Computed values

Ru4Ga3Al (Pmmm) / r2SCAN / formation energy -0.43 eV/atom
Rb₃K₂PuO₆ (C2/m) / r2SCAN+U / saturation magnetization 0.051 T
Ra₃CaF₈ (I4/mmm) / r2SCAN shifted to the HSE06 gap / direct absorption onset at α = 1 μm⁻¹ 8.02 eV / calculated absorption onset energy minus bandgap 0.30 eV / direct absorption onset at α = 10 μm⁻¹ 8.88 eV / α_dir(589 nm) 0.00 per μm / ideal PCE at 0.5 μm absorber thickness (direct transitions only) 0.0 %
GdAtCl₂ (C2/m) / r2SCAN+rVV10 / mh* (3° from c) 2.8 m_e / mh* (3° from a*) 7.9 m_e / b-axis hole effective mass 33 m_e